First-principles data

When Hg3Cu7 (space group C2/m) (+1.5% uniaxial strain along [001]) is calculated with r²SCAN, the N(E) within ~0.2 eV of EF is 0.264 states/eV per atom and the uniaxial tensile stress (negative in compression) is 1.127 GPa.
We ran r²SCAN on RbTaBr3 (space group P63/mmc) (remark: doubtful: a missing or small moment may come from starting with too little spin, or none) and found that its N(E) within ~0.2 eV of EF is 0.046 states/eV per atom.
When Sr₂Pt₄AgAs₃ (space group P4̄m2) (lattice fixed to that of Sr₂Pt₄AgSb₃) is calculated with PBEsol (remark: doubtful), the N(E) within ~0.2 eV of EF is 0.555 states/eV per atom.
When Ir₇Hg (space group Fm3̄m) ((111) in-plane biaxial strain of -1%) is calculated with r²SCAN, the N(E) within ~0.2 eV of EF is 0.950 states/eV per atom, the strain energy per atom is 6.219 meV atom⁻¹ and the half-trace of the in-plane stress tensor (compression negative) is -6.827 GPa.
We ran revTPSS on La₂Rh₄FeAs₃ (space group P4̄m2) and found that its N(E) within ~0.2 eV of EF is 0.584 states/eV per atom, its spin polarization ratio near the Fermi energy is -12.38 % and its highest spin moment of any atom is 2.785 μB.
When YAgSi (space group P6₃/mmc) is calculated with HSE06, the N(E) within ~0.2 eV of EF is 0.211 states/eV per atom, the Voigt–Reuss–Hill shear modulus is 53.10 GPa, the E_Hill is 133.1 GPa, the C11 is 187.2 GPa, the C12 is 73.36 GPa and the C13 is 52.09 GPa.
When Sr₂In₆Cd (space group P3̄m1) is calculated with r²SCAN, the N(E) within ~0.2 eV of EF is 0.415 states/eV per atom.
We ran SCAN+rVV10 on CdZn5 (space group Cmmm) and found that its N(E) within ~0.2 eV of EF is 0.292 states/eV per atom.